Crystal & Space group & System & Functional & Mean NN distance [Å] & Shortest O–X distance (X in the first shell) [Å] & First-shell O bond distance (max.) [Å] \\
\hline
RbInI₄O₁₂ & C2 & +1% equibiaxial strain in (001), other strain components zero & r²SCAN & 1.885 & 1.786 & 2.134 \\